At the harmonic transition-state theory on optB88-vdW//rev-vdW-DF2 level, scission of surface-bound Al(CH₃)₃ into surface-bound Al(CH₃)₂ and CH₃ on the Al/Ni termination of NiAl(110) (remark: the same calculation in rev-vdW-DF2 missed its lab check on barriers) shows a decadic logarithm of the forward rate coefficient in s⁻¹ at 200 °C of 11.0, a decadic logarithm of the forward rate coefficient in s⁻¹ at 300 °C of 11.4, a decadic logarithm of the forward rate coefficient in s⁻¹ at 400 °C of 11.6, a base-10 logarithm of the per-site reverse rate constant in s⁻¹ at 300 °C and unit coverages of 10.7 and a log10 of the reactive sticking coefficient at 300 °C of 0.0.
At the harmonic transition-state theory on r2SCAN+rVV10//rev-vdW-DF2 level, the reaction MoOBr3* → MoOBr2* + Br* on Mo(110) (remark: the same calculation in rev-vdW-DF2 missed its lab check on barriers; further bonds break past the saddle) shows a decadic logarithm of the forward rate coefficient in s⁻¹ at 200 °C of 10.9, a decadic logarithm of the forward rate coefficient in s⁻¹ at 300 °C of 11.1, a decadic logarithm of the forward rate coefficient in s⁻¹ at 400 °C of 11.3 and a base-10 logarithm of the per-site reverse rate constant in s⁻¹ at 300 °C and unit coverages of 9.8.
According to harmonic transition-state theory on rev-vdW-DF2, the dissociation of adsorbed Mo(NH)Cl₂ into adsorbed MoNCl₂ and H on Mo/N-terminated β-Mo₂N(001) (remark: this method missed its lab check on barriers; the barrier may be too low, as DFT didn't follow the whole path) has a decadic logarithm of the forward rate coefficient in s⁻¹ at 200 °C of 4.2, a decadic logarithm of the forward rate coefficient in s⁻¹ at 300 °C of 5.6, a decadic logarithm of the forward rate coefficient in s⁻¹ at 400 °C of 6.7 and a base-10 logarithm of the per-site reverse rate constant in s⁻¹ at 300 °C and unit coverages of 3.8.
At the harmonic transition-state theory on r2SCAN+rVV10//rev-vdW-DF2 level, the reaction Ru(chd)(CO)3* → Ru(chd)(CO)2* + CO* on Ru(0001) precovered with 7.5 H per nm² (1.59 nm² cell, chd: 1,3-cyclohexadiene) (remark: the same calculation in rev-vdW-DF2 missed its lab check on clean surfaces' barriers; may be too fast, as any rise to the separated fragments isn't counted) shows a decadic logarithm of the forward rate coefficient in s⁻¹ at 200 °C of 11.5, a decadic logarithm of the forward rate coefficient in s⁻¹ at 300 °C of 11.8, a decadic logarithm of the forward rate coefficient in s⁻¹ at 400 °C of 12.0 and a log10 of the reactive sticking probability at 300 °C, assuming no blocking by the layer of 0.0.
According to harmonic transition-state theory on RPBE//rev-vdW-DF2, the reaction Ti(N(CH3)2)2Cp(NH)* → Ti(N(CH3)2)Cp(NH)* + N(CH3)2* on N/Ti-terminated TiN(100) has a decadic logarithm of the forward rate coefficient in s⁻¹ at 200 °C of 10.3, a decadic logarithm of the forward rate coefficient in s⁻¹ at 300 °C of 10.8, a decadic logarithm of the forward rate coefficient in s⁻¹ at 400 °C of 11.1 and a base-10 logarithm of the per-site reverse rate constant in s⁻¹ at 300 °C and unit coverages of -0.4.
At the harmonic transition-state theory on r2SCAN+rVV10//rev-vdW-DF2 level, Cl loss from SiCl₂CH₃* to give SiClCH₃* and Cl* on Si-terminated C49-TiSi₂(021) (a axis shortest, b axis longest) (remark: the same calculation in rev-vdW-DF2 missed its lab check on barriers; the saddle is mainly another motion than the bond's breaking) shows a decadic logarithm of the forward rate coefficient in s⁻¹ at 200 °C of 5.2, a decadic logarithm of the forward rate coefficient in s⁻¹ at 300 °C of 6.5, a decadic logarithm of the forward rate coefficient in s⁻¹ at 400 °C of 7.3 and a base-10 logarithm of the per-site reverse rate constant in s⁻¹ at 300 °C and unit coverages of 1.7.
According to harmonic transition-state theory on optB88-vdW//rev-vdW-DF2, the reaction AlH(acac)* → Al(acac)* + H* on Al/Rh-terminated RhAl(110) (acac: acetylacetonate) (remark: the same calculation in rev-vdW-DF2 missed its lab check on barriers; an earlier saddle may be higher) has a decadic logarithm of the forward rate coefficient in s⁻¹ at 200 °C of 13.0, a decadic logarithm of the forward rate coefficient in s⁻¹ at 300 °C of 13.1, a decadic logarithm of the forward rate coefficient in s⁻¹ at 400 °C of 13.1 and a base-10 logarithm of the per-site reverse rate constant in s⁻¹ at 300 °C and unit coverages of 12.7.
At the harmonic transition-state theory on RPBE//rev-vdW-DF2 level, the reaction Co(acac)3* → Co(CH3C(O)CHC(CH2)O)(acac)2* + H* on Si-terminated CoSi2(111) (acac: acetylacetonate) (remark: the reactant is unbound in this method, so this means little) shows a decadic logarithm of the forward rate coefficient in s⁻¹ at 200 °C of 4.2, a decadic logarithm of the forward rate coefficient in s⁻¹ at 300 °C of 5.8 and a decadic logarithm of the forward rate coefficient in s⁻¹ at 400 °C of 6.9.
At the harmonic transition-state theory on optB88-vdW//rev-vdW-DF2 level, the loss of one H atom from adsorbed CH₂CH(O)CHCH to the Ir(111) surface, leaving CH₂CH(O)CHC* and H* (remark: the same calculation in rev-vdW-DF2 missed its lab check on barriers) shows a decadic logarithm of the forward rate coefficient in s⁻¹ at 200 °C of 11.7, a decadic logarithm of the forward rate coefficient in s⁻¹ at 300 °C of 11.9, a decadic logarithm of the forward rate coefficient in s⁻¹ at 400 °C of 12.1 and a base-10 logarithm of the per-site reverse rate constant in s⁻¹ at 300 °C and unit coverages of 8.0.
At the harmonic transition-state theory on r2SCAN+rVV10//rev-vdW-DF2 level, the loss of one O atom from adsorbed HCHO to the Rh(111) surface, leaving CH₂* and O* (remark: the same calculation in rev-vdW-DF2 missed its lab check on barriers; the slab's lower magnetic state isn't used) shows a decadic logarithm of the forward rate coefficient in s⁻¹ at 200 °C of 1.7, a decadic logarithm of the forward rate coefficient in s⁻¹ at 300 °C of 3.7, a decadic logarithm of the forward rate coefficient in s⁻¹ at 400 °C of 5.2, a base-10 logarithm of the per-site reverse rate constant in s⁻¹ at 300 °C and unit coverages of -1.1 and a log10 of the reactive sticking coefficient at 300 °C of -1.9.
According to harmonic transition-state theory on RPBE//rev-vdW-DF2, SiClN(CH₃)₂* dissociation to N(CH₃)₂* and SiCl* on the silicon-terminated hexagonal MoSi₂(101̄1) surface (remark: the surface itself rearranges) has a decadic logarithm of the forward rate coefficient in s⁻¹ at 200 °C of 9.6, a decadic logarithm of the forward rate coefficient in s⁻¹ at 300 °C of 10.3, a decadic logarithm of the forward rate coefficient in s⁻¹ at 400 °C of 10.7 and a base-10 logarithm of the per-site reverse rate constant in s⁻¹ at 300 °C and unit coverages of 7.5.
At the harmonic transition-state theory on rev-vdW-DF2 level, the elementary step Ta(C₂H₅)(CH₃)₃Cl* + * → Ta(C₂H₄)(CH₃)₃Cl* + H* on Al₃Ta(110) with Al termination (remark: this method missed its lab check on barriers; the barrier may be far too high, as the path may not begin at the reactant's lowest pose; further bonds break past the saddle) shows a decadic logarithm of the forward rate coefficient in s⁻¹ at 200 °C of 4.6, a decadic logarithm of the forward rate coefficient in s⁻¹ at 300 °C of 6.0, a decadic logarithm of the forward rate coefficient in s⁻¹ at 400 °C of 7.0 and a base-10 logarithm of the per-site reverse rate constant in s⁻¹ at 300 °C and unit coverages of 8.6.
At the harmonic transition-state theory on r2SCAN+rVV10//rev-vdW-DF2 level, the reaction CH3CH(C)NC(CH3)O* → CH3C(O)N* + CH3CHC* on Co(0001) (remark: the same calculation in rev-vdW-DF2 missed its lab check on barriers) shows a decadic logarithm of the forward rate coefficient in s⁻¹ at 200 °C of 6.3, a decadic logarithm of the forward rate coefficient in s⁻¹ at 300 °C of 7.5, a decadic logarithm of the forward rate coefficient in s⁻¹ at 400 °C of 8.3 and a base-10 logarithm of the per-site reverse rate constant in s⁻¹ at 300 °C and unit coverages of 1.5.
According to harmonic transition-state theory on rev-vdW-DF2, the Langmuir–Hinshelwood step Al(N(CH₃)₂)* + H* → Al* + HN(CH₃)₂* on CoAl(110) (Al/Co termination) (remark: this method missed its lab check on barriers; the saddle is only one stage's, and another may be higher; DFT didn't follow the whole path) has a log10 of the forward rate constant in s⁻¹ at 200 °C, per site at unit coverages of -5.4, a log10 of the forward rate constant in s⁻¹ at 300 °C, per site at unit coverages of -2.3, a log10 of the forward rate constant in s⁻¹ at 400 °C, per site at unit coverages of -0.1 and a base-10 logarithm of the per-site reverse rate constant in s⁻¹ at 300 °C and unit coverages of 9.1.
At the harmonic transition-state theory on rev-vdW-DF2 level, the reaction CH2NH2* → CH2NH* + H* on Sc/Si-terminated ScSi(010) (axes c < a < b) (remark: this method missed its lab check on barriers) shows a decadic logarithm of the forward rate coefficient in s⁻¹ at 200 °C of 4.2, a decadic logarithm of the forward rate coefficient in s⁻¹ at 300 °C of 5.7, a decadic logarithm of the forward rate coefficient in s⁻¹ at 400 °C of 6.8 and a base-10 logarithm of the per-site reverse rate constant in s⁻¹ at 300 °C and unit coverages of 3.5.
According to harmonic transition-state theory on RPBE//rev-vdW-DF2, H transfer from adsorbed CH₂NH to the Ni/Si-terminated NiSi(010) surface (unit cell with b < a < c) to give CH₂N* and H* has a decadic logarithm of the forward rate coefficient in s⁻¹ at 200 °C of -3.4, a decadic logarithm of the forward rate coefficient in s⁻¹ at 300 °C of -0.5, a decadic logarithm of the forward rate coefficient in s⁻¹ at 400 °C of 1.6, a base-10 logarithm of the per-site reverse rate constant in s⁻¹ at 300 °C and unit coverages of 3.3 and a log10 of the reactive sticking coefficient at 300 °C of -4.2.